* ordered Hf0.5Ti2.5N2 (space group C2/m): DFT-r2SCAN total magnetic moment per atom 0.00 μB per atom
* Y27GaB53 (space group P-6m2): DFT-r2SCAN total magnetic moment per atom 0.00 μB per atom
* strontium scandium oxide Sr2Sc2O5 (space group Ima2): r2SCAN+rVV10 total magnetic moment per atom 0.00 μB per atom
* Au2Ga2Sb (space group P63/mmc): DFT-r2SCAN total magnetic moment per atom 0.00 μB per atom
* Ti3Tc2Pd (space group P-3m1): DFT-r2SCAN total magnetic moment per atom 0.00 μB per atom
* intermetallic HfIr3 (space group Pm-3m): DFT-r2SCAN total magnetic moment per atom 0.00 μB per atom
* pyrochlore Lu2Ti2O7: HSEsol total magnetic moment per atom 0.00 μB per atom
* C3As4 (space group P-43m): DFT-r2SCAN total magnetic moment per atom 0.00 μB per atom
* Y3Zr(PO4)4 (space group P1): DFT-r2SCAN (remark: the magnetic order is undecided) total magnetic moment per atom 0.04 μB per atom
* intermetallic HfWRe (space group Imma): DFT-r2SCAN total magnetic moment per atom 0.00 μB per atom
* lanthanum scandium titanium oxide La24ScTi7O48 (space group Cm): DFT-HSE06 (remark: the magnetic order is undecided) total magnetic moment per atom 0.01 μB per atom
* titanite-type CaAlSiO4F: DFT-r2SCAN total magnetic moment per atom 0.00 μB per atom
* NaScP2S6 (space group Fdd2): DFT-HSE06 total magnetic moment per atom 0.00 μB per atom
* Cu7ZnCr8O32 (space group P-1): r2SCAN+U total magnetic moment per atom 0.02 μB per atom
* Cu3TaSe2S2 (space group Cmm2): DFT-r2SCAN total magnetic moment per atom 0.00 μB per atom
* nickel tin sulfide NiSnS (space group Pca21): r2SCAN+rVV10 total magnetic moment per atom 0.00 μB per atom
* tantalum telluride TaTe5 (space group Cmcm): r2SCAN+rVV10 total magnetic moment per atom 0.00 μB per atom
* calcium nickel phosphide Ca5Ni9P7 (space group P-6): DFT-r2SCAN total magnetic moment per atom 0.00 μB per atom
* MnBe8Si7As12P4 (space group P1): DFT-r2SCAN (remark: the magnetic order is undecided) total magnetic moment per atom 0.09 μB per atom
* gallium aluminum oxide GaAlO3 (space group Pna21): DFT-r2SCAN total magnetic moment per atom 0.00 μB per atom
* magnesium mercury cadmium telluride MgHg2Cd2Te5 (space group Cm): r2SCAN+rVV10 total magnetic moment per atom 0.00 μB per atom
* NaSbTe2 (space group R-3m): r2SCAN+rVV10 total magnetic moment per atom 0.00 μB per atom
* Ag18NiN6Se5O18 (space group P3): DFT-r2SCAN total magnetic moment per atom 0.00 μB per atom
* Na2HgSiTe4 (space group C2): r2SCAN+rVV10 total magnetic moment per atom 0.00 μB per atom
* ScZr2In (space group P4/mmm): r2SCAN+rVV10 total magnetic moment per atom 0.00 μB per atom
* barium copper arsenide BaCuAs (space group P63/mmc): DFT-r2SCAN total magnetic moment per atom 0.00 μB per atom
* intermetallic Zr2Ni2Pb (space group Cmmm): DFT-r2SCAN total magnetic moment per atom 0.00 μB per atom
* Mg2TeSe (space group R3m): DFT-r2SCAN total magnetic moment per atom 0.00 μB per atom
* AgP15 (space group P-1): r2SCAN+rVV10 total magnetic moment per atom 0.00 μB per atom
* Ca15MgGe16N32 (space group I-4): r2SCANh total magnetic moment per atom 0.00 μB per atom
* lithium rhenium bromide Li2ReBr6 (space group C2/m): r2SCAN+rVV10 total magnetic moment per atom 0.00 μB per atom
* CdMoTeO6 (space group P-421m): r2SCAN+D4 total magnetic moment per atom 0.00 μB per atom